Computed values

According to r2SCAN, a nanosheet of TiBr$_{2}$ (-1.2% uniaxial strain along the shortest lattice vector) has an electron affinity of 4.21 eV.